First-principles data

| formula | symmetry | case | method | remark | result |
|---|---|---|---|---|---|
| BaLaI5 | C2/c | - | r2SCAN+D3(BJ) | doubtful: it includes the strain energy of another functional's geometry | enthalpy of formation -2.1 eV/atom |
| tetragonal ordered Hf0.5Zr1.5Pd | P4mm, tetragonal | at 4 GPa | LDA | - | average DOS within approximately ±0.2 eV of the Fermi level 0.642 states/eV per atom |
| Zr2Cr3Ir | R-3m | on the lattice of Zr2V3Ir | HSE06 | - | lowest q = 0 optical phonon frequency ν_opt (minus sign if imaginary) 61.60 1/cm |
| tetragonal PbPt4 | I4/m, tetragonal | - | PBEsol | without LO-TO splitting | highest phonon wavenumber at q = 0 (without LO–TO splitting) 150 1/cm |
| tetragonal Ga2CoSe4 | I-42m, tetragonal | -0.75% biaxial strain in the (001) plane | TASK | - | net magnetic moment μ 0.0 μB per atom |
| orthorhombic Mg2BaSeS2 | Immm, orthorhombic | -3% uniaxial strain along [001] | TASK | - | calculated minimum direct band gap 3.417 eV |
| tetragonal V3NbCo4 | I4/mmm, tetragonal | - | r2SCAN | - | length of lattice vector a 5.256 angstrom; cell parameter along the c axis 6.979 angstrom; density ρ 8.295 g/cm³; avg. NN distance rNN 2.549 angstrom |
| monoclinic InSc5N6 | P2/m, monoclinic | - | optPBE-vdW | - | V/N 12 Å3/atom |